Calculated properties

Formula, Symmetry, System, Method, Remark, E_surf [J/m2]
MgZn2N2, P-3m1, "(10-11) surface, 5.1 Å film", HSE06, -, 1.0
(11-20) ScAgTe2 surface, R3m, slab thickness = 8.4 Å, mBEEF, doubtful: it includes the strain energy of another functional's geometry, 0.3
(11-20) Be2HgZnTe4 surface, P3m1, slab thickness = 8.3 Å, PET-MAD-S 1.6 (machine-learned potential), -, 0.2
OsAl2, I4/mmm, "(001) surface, 8.3 Å film", rSCAN, -, 2.1
(110) Fe4IrAl5 surface, P4/mmm, slab thickness = 8.2 Å, HISS, doubtful: it includes the strain energy of another functional's geometry, 1.0
(010) InAl3As3Sb surface, Cm, slab thickness = 8.3 Å, LDA, doubtful: it includes the strain energy of another functional's geometry, 0.8
Pt2Cu, Pnma, "(001) surface, 4.1 Å film", PBEsol, -, 2.1
(10-11) Zr6Mn7 surface, R-3m, slab thickness = 8.4 Å, HSE06, doubtful: it includes the strain energy of another functional's geometry, -0.3
(11-20) KRhSe2 surface, R-3m, slab thickness = 9.6 Å, PBEsol, -, 0.7
(010) Cs2CaCd2S4 surface, C2/m, slab thickness = 6.3 Å, PBEsol, doubtful: the cell's symmetry or starting geometry may have kept it from a lower structure, 0.6
(100) SrPtAgGa2 surface, P4/nmm, slab thickness = 6.6 Å, r2SCAN+SOC, doubtful: it includes the strain energy of another functional's geometry, 1.0
(001) CoPtSi2 surface, P21, slab thickness = 4.7 Å, r2SCAN, -, 0.8
BeZnS2, I-42d, "(110) surface, 7.2 Å film", r2SCAN+D3(BJ), doubtful: it includes the strain energy of another functional's geometry, 0.8
SrGa5, P6/mmm, "(11-20) surface, 11.4 Å film", r2SCAN+SOC, doubtful: it includes the strain energy of another functional's geometry, 0.7
MgBiO3, R-3, "(11-20) surface, 5.6 Å film", MS0, doubtful: it includes the strain energy of another functional's geometry, 0.5
(101) La5AgIn4 surface, P4/mmm, slab thickness = 10.9 Å, PBEsol, -, 1.1
(110) Ti4MoCo3 surface, P4/mmm, slab thickness = 6.4 Å, r2SCAN+rVV10, -, 2.5
(11-20) Zr3NbN4 surface, R-3m, slab thickness = 6.4 Å, PET-OMat-S (machine-learned potential), -, 2.2
(010) Zr3C2O surface, C2/m, slab thickness = 14.7 Å, AM05, doubtful: it includes the strain energy of another functional's geometry, 2.4
MoRhP, Pnma, "(010) surface, 3.9 Å film", PBEsol, -, 2.5
(010) In2AlBSb4 surface, Cm, slab thickness = 10.7 Å, HSE06, doubtful: it includes the strain energy of another functional's geometry, 0.3
MgRh2Zn2, P4/mbm, "(100) surface, 6.9 Å film", r2SCAN+SOC, -, 1.7
(001) RuIr surface, Pmma, slab thickness = 4.7 Å, r2SCAN, -, 2.8
(110) V3W6Cr2 surface, C2/m, slab thickness = 12.7 Å, PBEsol, -, 3.6
(100) AgCuAl2S4 surface, I-42m, slab thickness = 13.3 Å, PBEsol, -, 1.2
LaRhPdP2, P4/nmm, "(100) surface, 8.4 Å film", PBEsol, -, 1.4
Sc6Se5S, C2/m, "(010) surface, 11.4 Å film", SevenNet-l3i5 (machine-learned potential), -, 0.6
(11-20) Au2SbTe surface, R-3m, slab thickness = 4.0 Å, HSE06, doubtful: it includes the strain energy of another functional's geometry, 0.5
Sc2IrAl, P4/mmm, "(110) surface, 7.0 Å film", r2SCAN, -, 1.5
(010) Al3P2Sb surface, Imm2, slab thickness = 12.1 Å, PET-OMat-S (machine-learned potential), -, 0.9
(010) CeCrS3 surface, Pnma, slab thickness = 7.4 Å, MS0, doubtful: it includes the strain energy of another functional's geometry, 0.9
AuAl8, I4/mmm, "(110) surface, 12.0 Å film", LDA, doubtful: it includes the strain energy of another functional's geometry, 1.1